First-principles data

Calculations on intragranular diffusion of Y in bulk Rh with DFT-PBEsol (remark: the same calculation in r2SCAN missed its lab check) yield a relative energy of substitutional Y, referenced to the most stable Y state there of 0.00 eV and a relative energy of the substitutional Y–vacancy pair on Rh sites, referenced to the most stable Y state there of 1.53 eV.